Within r²SCAN, the crystalline W3ZrC4/amorphous ZrO2 interface, interfacial oxygen 7 nm⁻² (remark: a learned potential made the glass; this method failed its lab check) is found to have a Φm,eff of 4.031 eV.
WC-type MoP(10-10)/wurtz-stannite Cu2MgSiS4(110) was studied in r2SCAN+rVV10, where its shortest interfacial contact distance equals 2.25 Å and its dipole potential step across the interface equals 0.77 eV.